DFT-PBE predicts that Sr2RuNbO6 [I4/m] has a N(E) within ~0.4 eV of EF of 0.289 states/eV per atom, a spin polarization near the Fermi level of -59.38 % and a largest local magnetic moment (spin contribution) of 0.794 μ_B.
DFT (r2SCAN) gives Pd at the Pt position (PdPt) in LiMg2Pt [R-3m] (25% Pd doping, +2% biaxial strain in the (111) plane) a N(E) within ~0.4 eV of EF of 0.349 states/eV per atom.
optB88-vdW predicts that neutral antisite Se on the Mo sublattice (SeMo) in TaMoSe4 [P-6m2] (24 atoms/cell) has a N(E) within ~0.4 eV of EF of 0.534 states/eV per atom.
PBEsol+SOC predicts that Cl at the N position (ClN) in NaCl-type ThN (substituted fraction x = 1/16) has a N(E) within ~0.4 eV of EF of 0.440 states/eV per atom.
PBE+SOC predicts that a neutral I vacancy defect (VI) in Hg2AsI [R3m] (28 atoms/cell) has a N(E) within ~0.4 eV of EF of 0.193 states/eV per atom.
DFT (r2SCAN) predicts that Ge at the Si position (GeSi) in CaF2-type NiSi2 (substituted fraction x = 1/16) has a N(E) within ~0.4 eV of EF of 0.270 states/eV per atom.
r²SCAN+rVV10 gives Bi at the Mo position (BiMo) (site 1 of 3) in Mo3ReS8 [Pmm2] (substituted fraction x = 1/6) a N(E) within ~0.4 eV of EF of 0.363 states/eV per atom.
DFT (LDA) predicts that N at the C position (N_C) (site 4 of 4) in VSi3C4 [P3m1] (substituted fraction x = 1/16) has a N(E) within ~0.4 eV of EF of 0.271 states/eV per atom, a net μ_spin per cell of 0.000 μ_B and a largest local magnetic moment (spin contribution) of 0.000 μ_B.
DFT-PBEsol gives neutral antisite Sb on the P sublattice (SbP) in In3PSb2 [P3m1] (24 atoms/cell) a N(E) within ~0.4 eV of EF of 0.062 states/eV per atom.
DFT-PBEsol predicts that Sb substituting for Pb in Au2PbP2 [Cmcm] (1 in 6) has a N(E) within ~0.4 eV of EF of 0.298 states/eV per atom.
RPBE predicts that Cd2Ni5Zn5 [P-3m1] has a N(E) within ~0.4 eV of EF of 0.698 states/eV per atom.
DFT-PBE predicts that P at the Sb position (PSb) (site 2 of 2) in Ga3AsSb2 [P3m1] (substituted fraction x = 1/8) has a N(E) within ~0.4 eV of EF of 0.039 states/eV per atom.